Q: What does r²SCAN+rVV10 give for a (201)-oriented surface of triclinic (C2H6)(CH4)(HCl)2(PBrF2) (space group P-1) (remark: perhaps lowered by a distortion)?
A: The surface energy per unit area is 0.08 J m⁻².

Q: What does an optimally tuned hybrid (PBE-based) give for orthorhombic BONH2 (space group Pna21)?
A: The theoretical difference between the minimum direct gap and the fundamental gap with the optimally tuned hybrid functional is 0.00 eV, the tuned short-range Hartree–Fock exchange fraction is 34.5 % and the quadratic spread of the Wannier function used to tune the functional is 0.84 Å².

Task: estimate the r2SCAN meta-GGA result for rhombohedral sodium iodate (space group R3c).
Answer: formation enthalpy -0.92 eV atom⁻¹
Measurements on NaIO3 (Pnma) find a formation enthalpy of -481.79 kJ/mol (298 K).

Q: What does Boltzmann equation in r²SCAN+U give for CuBeCoO3 (space group R3m) (temperature: 300)?
A: The average lattice thermal conductivity at 300 K (r2SCAN+U) is 100.9 W m⁻¹ K⁻¹, the smallest principal value of the lattice thermal conductivity tensor at 300 K from the Boltzmann transport equation with r²SCAN+U is 72.26 W m⁻¹ K⁻¹, the ratio of κ_ph along the most conductive direction to that along the least conductive (300 K, Boltzmann equation, r²SCAN+U) is 1.59, the mean phonon Γ/ω at 300 K (r2SCAN+U BTE) is 0.77 % and the wave-like tunneling fraction of the lattice thermal conductivity at 300 K from the Boltzmann transport equation with r2SCAN+U is 0.07 %.

Q: What does r2SCAN meta-GGA give for monoclinic Ca2Ge3O8 (space group C2/m)?
A: The rigidity modulus is 64 GPa and the Young's modulus of elasticity is 168 GPa.

Task: estimate the r2SCAN meta-GGA result for monoclinic Be5O5H (space group Cm).
Answer: rigidity modulus 137 GPa and Young's modulus of elasticity 330 GPa

Q: What does GGA-PBEsol give for orthorhombic nickel diphosphide (space group Pnnm)?
A: The 300 K nanowire resistivity for a square cross section 8 nm on a side is 43.1 μΩ-cm.

Task: estimate the PBEsol, with HSE06's band energies result for corundum-type gallium(III) oxide (carriers: electrons).
Answer: share of electron resistivity from LA and TA phonon scattering (nearest 5%) 5 % and HSE06 electron DOS effective mass 0.26 m₀

Q: What does r2SCAN meta-GGA give for rhombohedral barium selenite (space group R3m)?
A: The magnetization M is 0.00 μ_B/atom.

Q: What does HSE06 hybrid DFT give for tetragonal Mg2SeS (space group I-42d) (temperature: 300)?
A: The lattice thermal cond. κ_latt ∥ c (T = 300 K, HSE06, Boltzmann eq.) is 13.63 W m⁻¹ K⁻¹.

Task: estimate the HSE06 hybrid DFT result for monoclinic Ga3Al5O12 (space group Cm).
Answer: theoretical E_g (direct) 5.40 eV, theoretical band gap in the presence of spin-orbit coupling 5.39 eV, crystal density 4.58 g cm⁻³ and energy above the convex hull of competing phases 8 meV per atom

Q: What does Boltzmann equation in r²SCAN, with N's mass set to 2 give for ZnGa2GeN4 (space group I-42m) (temperature: 300, mass of: N, mass: 2.0)?
A: The directionally averaged κ_L at 300 K from the r2SCAN phonon BTE with one element's mass altered is 121.24 W m⁻¹ K⁻¹, the largest principal value of the r2SCAN BTE lattice thermal conductivity tensor at 300 K with the mass of one element artificially altered is 129.07 W m⁻¹ K⁻¹, the r2SCAN BTE phonon thermal conductivity κ_ph in the direction of poorest heat conduction at 300 K, with one element assigned a different mass is 117.33 W m⁻¹ K⁻¹, the κ_L,max/κ_L,min at 300 K (r²SCAN, BTE, mass of one element modified) is 1.10, the isotopically pure average lattice thermal conductivity at 300 K (r2SCAN, BTE, one element's mass changed) is 157.39 W m⁻¹ K⁻¹ and the average phonon linewidth-to-frequency ratio at 300 K from the r2SCAN Boltzmann transport equation with the mass of one element modified is 0.20 %.

Q: What does HSE06 hybrid DFT give for orthorhombic Be2GeSiN4 (space group C2221)?
A: The κ_L along the highest-κ_L direction (BTE, HSE06, 300 K) is 80.31 W m⁻¹ K⁻¹.

Task: estimate the r²SCAN+rVV10 result for orthorhombic BaMgI4 (space group Pnma).
Answer: magnetization M 0.00 μ_B/atom

Task: estimate the r²SCAN+rVV10 result for monoclinic Ni2IrPt2 (space group C2/m).
Answer: magnetization M 0.56 μ_B/atom

Task: estimate the r²SCAN+rVV10 result for As2Te2Se (space group P21/c).
Answer: energy above the convex hull of competing phases 30 meV per atom